Calculated properties

| Formula | Space group | Functional | G_VRH [GPa] | Young's modulus (Voigt–Reuss–Hill average) [GPa] | ν_VRH | v_L (polycrystal) [km s⁻¹] | v_t (polycrystal) [km s⁻¹] | Debye temperature derived from elastic moduli [K] |
|---|---|---|---|---|---|---|---|---|
| Mg2SbP3 | Cmc21 | PET-OMat-S+D3(BJ) (machine-learned potential) | 22.27 | 59.17 | 0.329 | 5.414 | 2.735 | 314.4 |